Computed values

r²SCAN gives orthorhombic Ca3MnN3 (Cmcm, #63) a calculated band-gap energy of 0.45 eV.
r²SCAN predicts that Sr2ZnN2 (I4/mmm) has a calculated band-gap energy of 1.14 eV.
HSE06 predicts that a configurationally random alloy of V1.5Fe0.5O3 (C2/c, #15) has a calculated band-gap energy of 1.96 eV.
HSE06 predicts that a random alloy of Pb0.933Hg0.067Te (Fm-3m) has a calculated band-gap energy of 0.74 eV.
r²SCAN+rVV10 predicts that Ca2CoIr (R3m) has a calculated band-gap energy of 0.00 eV.
HSE06 gives a random alloy of In0.111Al0.889Sb (F-43m) a calculated band-gap energy of 1.74 eV.
HSE06 predicts that a random alloy of AgInTe0.2S1.8 (I-42d) has a calculated band-gap energy of 1.31 eV.
HSE06 predicts that a random alloy of Pb0.745Ca0.255S (Fm-3m) has a calculated band-gap energy of 1.68 eV.
HSE06 gives a configurationally random alloy of Ba0.9Ca0.1WO4 (I4_1/a, #88) a calculated band-gap energy of 6.24 eV.
HSE06 predicts that a configurationally random alloy of Mg0.125Zn0.875SiN2 (Pna2_1, #33) has a calculated band-gap energy of 4.91 eV.
HSE06 gives a configurationally random alloy of Ca2Ga0.714Al1.286O5 (Ima2, #46) a calculated band-gap energy of 4.83 eV.
HSE06 gives a configurationally random alloy of BaMo0.75Sn0.25O3 (P4/mmm, #123) a calculated band-gap energy of 1.16 eV.
HSE06 gives a random alloy of CuAl0.875Ga0.125Te2 (I-42d) a calculated band-gap energy of 1.94 eV.
r²SCAN gives tetragonal ZrNi2Si2 (I4/mmm, #139) a calculated band-gap energy of 0.00 eV.
HSE06 predicts that a configurationally random alloy of Mg0.111Zn0.889Se (F-43m, #216) has a calculated band-gap energy of 2.58 eV.
HSE06 gives a configurationally random alloy of CuAl0.875Ga0.125S2 (I-42d, #122) a calculated band-gap energy of 2.96 eV.
In the lab, Sr2Ta2O7 (Cmcm) shows a band gap of 4.6 eV (powder). r²SCAN predicts that orthorhombic strontium pyrotantalate (Cmc2_1, #36) has a calculated band-gap energy of 3.50 eV.
HSE06 gives a configurationally random alloy of Mo0.639W0.361Se2 (P6_3/mmc, #194) a calculated band-gap energy of 1.43 eV.
HSE06 predicts that a configurationally random alloy of Lu2Ru1.25Sn0.75O7 (Fd-3m, #227) has a calculated band-gap energy of 1.98 eV.
HSE06 gives a configurationally random alloy of Ta0.75Nb0.25ON (P2_1/c, #14) a calculated band-gap energy of 2.98 eV.
HSE06 gives a random alloy of PbTe0.486S0.514 (Fm-3m) a calculated band-gap energy of 1.01 eV.
HSE06 gives a configurationally random alloy of AgIn0.25Ga0.75Se2 (I-42d, #122) a calculated band-gap energy of 1.29 eV.
HSE06 gives a configurationally random alloy of Ca0.25La0.75VO3 (Pnma, #62) a calculated band-gap energy of 1.51 eV.
HSE06 gives a random alloy of Gd0.75Bi0.25VO4 (I41/amd) a calculated band-gap energy of 4.18 eV.
HSE06 gives a configurationally random alloy of Ca0.75Sr0.25MoO4 (I4_1/a, #88) a calculated band-gap energy of 4.97 eV.
r²SCAN+rVV10 gives rhombohedral Bi4Se2S (R-3m, #166) a calculated band-gap energy of 0.00 eV.
r²SCAN predicts that Nb5Ru4Si4 (I4/m) has a calculated band-gap energy of 0.00 eV.
HSE06 gives a configurationally random alloy of Ba2Sn0.722Zr0.278O4 (I4/mmm, #139) a calculated band-gap energy of 4.72 eV.
HSE06 gives a configurationally random alloy of WTe1.933S0.067 (P6_3/mmc, #194) a calculated band-gap energy of 1.26 eV.
HSE06 predicts that a configurationally random alloy of GaTe0.636Se0.364 (P6_3/mmc, #194) has a calculated band-gap energy of 1.27 eV.
HSE06 predicts that a random alloy of Gd2Ti0.75Sn1.25O7 (Fd-3m) has a calculated band-gap energy of 4.76 eV.
HSE06 gives a random alloy of BaAgP0.733Sb0.267 (P63/mmc) a calculated band-gap energy of 0.72 eV.